Calculated properties

Calculations on CuAl5S8 in F-43m with HSE yield a calculated E_g^dir of 2.51 eV.
Calculations on Ba1 Nb1 O6 Sr1 Y1 in F-43m with evGW0 yield a calculated bandgap of 5.26 eV.
Calculations on Na4WO5 in P-1 with r²SCAN yield a magnetization M of 0.00 μB/atom.
Calculations on Ge1 Li2 Mg1 Te4 in I-4 with HSE yield a calculated bandgap of 1.92 eV.
Calculations on Al16 Fe7 Ti6 in Fm-3m with r²SCAN yield a magnetization M of 0.12 μB/atom.
Calculations on the (132) surface of Ir3Zn2Si in Cmmm with r²SCAN yield a WF of 5.13 eV.
With HSE, we obtain for Al2 Co1 F9 in P-3m1 a calculated E_g^dir of 4.06 eV, a crystal density of 3.18 g/cm^3 and an energy relative to the most stable decomposition products of 21 meV/atom.
With HSE, we obtain for Bi14 O24 S1 in Cm a calculated E_g^dir of 3.89 eV.
With r²SCAN, we obtain for In1 O3 Sc1 in R-3 a magnetization M of 0.00 μB/atom.
With r2SCAN+rVV10, we obtain for a Cu1 F6 Nb1(100) slab in P4_2/mcm a γ_surf of 0.30 J/m2.
With r²SCAN, we obtain for Al2 B2 Cd1 O7 in R32 a magnetization M of 0.00 μB/atom.
Calculations on Pt1 Sc1 Sr1 in P4/nmm with r2SCAN+rVV10 yield a formation enthalpy of -0.87 eV/atom.
With derived from r2SCAN and from the RPA on formation and cohesion (on r2SCAN's orbitals), we obtain for N4 Y3 Zr2 in C2/m an unsigned error in the DFT E_form relative to RPA of 0.07 eV/atom.
Calculations on MgFe(CO3)2 in R-3 with r²SCAN (remark: the magnetic order is undecided) yield a largest local moment of 3.46 μB, a net magnetization of 0.49 T and an energy by which FM order is favored over the best competing order of 0.0 meV per magnetic atom.
Calculations on the (110) surface of wolframite-type MnMoO4 in P2/c with r2SCAN+U yield a γ_surf of 0.67 J/m2.
With r²SCAN, we obtain for LuSnSbO6 in P312 a G of 83 GPa and an E-modulus of 214 GPa.
Calculations on the (11-21) surface of LaTh2Si6 in P6/mmm with r²SCAN yield a WF of 3.77 eV.
With r²SCAN, we obtain for Ga1 N1 Ta2 in P6_3/mmc a formation enthalpy of -0.71 eV/atom.
With r²SCAN, we obtain for an Al2 Be1 N4 Si1(110) slab in Pc (remark: may be polar) a γ_surf of 2.38 J/m2.
Calculations on InGa2AlO6 in P-1 with r²SCAN yield a volume of 11.0 A^3/atom.
With r2SCAN+rVV10, we obtain for Hg1 Rb1 Sb1 in P6_3/mmc a formation enthalpy of -0.46 eV/atom.
Calculations on As1 Se2 in P2_1 with r2SCAN+rVV10 yield a B_0 of 18 GPa.
With G₀W₀@r2SCAN, we obtain for PKU-5 (Al4B6O15) a calculated minimum direct gap minus fundamental gap from G0W0, excluding exciton binding of 0.23 eV.
Calculations on the (111) surface of GdNiSi2 in Cmcm with r²SCAN yield a WF of 4.14 eV.
With G₀W₀@HSE06, we obtain for Al1 O3 V1 in R-3 (start: HSE06) a bandgap from single-shot GW on top of HSE06 of 3.43 eV, a minimum direct quasiparticle gap within a single spin channel (G_0W_0, HSE06 starting point) of 3.49 eV, an energy separation between spin-up and spin-down conduction band minima from one-shot GW on HSE06 of 0.00 eV and an exchange splitting of the valence band maximum from G0W0 on top of HSE06 of 0.00 eV.
With r²SCAN, we obtain for a Fe7 Mn2(01-16) slab in P-3m1 a WF of 4.03 eV.
With r2SCAN+U, we obtain for Li3Cr4O8 in R-3m a formation enthalpy of -2.31 eV/atom.
Calculations on B1 Rb1 S2 in R-3c with HSE yield a calculated E_g^dir of 3.86 eV.
Calculations on Au8 Sc1 in I4/mmm with r²SCAN yield a G of 17 GPa and an E-modulus of 50 GPa.
With r2SCAN+rVV10, we obtain for Na6 O1 Te2 in P-3m1 a B_0 of 28 GPa.
Calculations on Li3 Ni5 O10 in P1 with r2SCAN+U yield a calculated bandgap of 0.67 eV.
Calculations on BaV10O15 in Cmce with r2SCAN+U yield a crystal density of 5.24 g/cm^3 and an energy relative to the most stable decomposition products of -23 meV/atom.